First-principles data

According to r2SCAN meta-GGA, monoclinic Zn6Cu2Rh (space group C2/m) has a hyperbolic bandwidth of 0.00 eV and a ⟨ε2^inter⟩ (800–2500 nm) of 42. According to r2SCAN meta-GGA, hexagonal Sn3RhY3Ge2 (space group P-62m) has a hyperbolic bandwidth of 0.00 eV and a ⟨ε2^inter⟩ (800–2500 nm) of 34. At the r2SCAN meta-GGA level, orthorhombic Pd2Sr3Ge3 (space group Cmcm) shows a hyperbolic bandwidth of 0.00 eV and a ⟨ε2^inter⟩ (800–2500 nm) of 22. At the r2SCAN meta-GGA level, tetragonal BiIn3Au4Ba2 (space group P-4m2) shows a hyperbolic bandwidth of 0.00 eV and a ⟨ε2^inter⟩ (800–2500 nm) of 44. At the r2SCAN meta-GGA level, tetragonal Zn4Pt2Sc (space group P4_2/mnm) shows a hyperbolic bandwidth of 0.00 eV and a ⟨ε2^inter⟩ (800–2500 nm) of 40. According to r2SCAN meta-GGA, tetragonal Al4Rh2Co (space group P4/mmm) has a hyperbolic bandwidth of 0.00 eV and a ⟨ε2^inter⟩ (800–2500 nm) of 27. According to r2SCAN meta-GGA, Mo4Rh3Pt2 (space group C2/m) has a hyperbolic bandwidth of 0.00 eV and a ⟨ε2^inter⟩ (800–2500 nm) of 74. At the r2SCAN meta-GGA level, tetragonal Ga2AuPtLa (space group P4/nmm) shows a hyperbolic bandwidth of 0.02 eV and a ⟨ε2^inter⟩ (800–2500 nm) of 44. According to r2SCAN meta-GGA, hexagonal SnCu2Ca (space group P6_3/mmc) has a hyperbolic bandwidth of 0.36 eV and a ⟨ε2^inter⟩ (800–2500 nm) of 18. According to r2SCAN meta-GGA, Zr2Nb2Ru (space group I4/mmm) has a hyperbolic bandwidth of 0.00 eV and a ⟨ε2^inter⟩ (800–2500 nm) of 48. At the r2SCAN meta-GGA level, rhombohedral Mg7Ca2 (space group R-3m) shows a hyperbolic bandwidth of 0.00 eV and a ⟨ε2^inter⟩ (800–2500 nm) of 43. According to r2SCAN+rVV10, orthorhombic MgSb2 (space group Immm) has a hyperbolic bandwidth of 0.00 eV and a ⟨ε2^inter⟩ (800–2500 nm) of 39. According to r2SCAN meta-GGA, monoclinic Cu5Si (space group Cm) has a hyperbolic bandwidth of 0.00 eV and a ⟨ε2^inter⟩ (800–2500 nm) of 45. According to r2SCAN meta-GGA, monoclinic Al2Ni4Sr3 (space group C2/m) has a hyperbolic bandwidth of 0.00 eV and a ⟨ε2^inter⟩ (800–2500 nm) of 29. At the r2SCAN meta-GGA level, hexagonal PdHf6Ge2 (space group P-62m) shows a hyperbolic bandwidth of 0.00 eV and a ⟨ε2^inter⟩ (800–2500 nm) of 34. At the r2SCAN meta-GGA level, rhombohedral ZnCo3Sc2 (space group R-3m) shows a hyperbolic bandwidth of 0.00 eV and a ⟨ε2^inter⟩ (800–2500 nm) of 34. According to r2SCAN+U+rVV10, trigonal CrNiCl6 (space group P-31m) has a hyperbolic bandwidth of 0.00 eV and a ⟨ε2^inter⟩ (800–2500 nm) of 1.9. At the r2SCAN+rVV10 level, tetragonal AgPtBa2N (space group P4/mmm) shows a hyperbolic bandwidth of 0.00 eV and a ⟨ε2^inter⟩ (800–2500 nm) of 17. At the r2SCAN meta-GGA level, tetragonal RuCaGe3 (space group I4mm) shows a hyperbolic bandwidth of 0.00 eV and a ⟨ε2^inter⟩ (800–2500 nm) of 39. At the r2SCAN meta-GGA level, tetragonal Zn2Sr3 (space group P4/mbm) shows a hyperbolic bandwidth of 0.00 eV and a ⟨ε2^inter⟩ (800–2500 nm) of 35. At the r2SCAN meta-GGA level, orthorhombic Sn5Nb (space group Pmma) shows a hyperbolic bandwidth of 0.00 eV and a ⟨ε2^inter⟩ (800–2500 nm) of 46. At the r2SCAN meta-GGA level, Sc2Pd7Au3 (space group Fmmm) shows a hyperbolic bandwidth of 0.00 eV and a ⟨ε2^inter⟩ (800–2500 nm) of 34. At the r2SCAN meta-GGA level, tetragonal Ag3Mg (space group I4/mmm) shows a hyperbolic bandwidth of 0.00 eV and a ⟨ε2^inter⟩ (800–2500 nm) of 10. At the r2SCAN meta-GGA level, orthorhombic Ir5Sr2Ge4 (space group Fmmm) shows a hyperbolic bandwidth of 0.00 eV and a ⟨ε2^inter⟩ (800–2500 nm) of 31.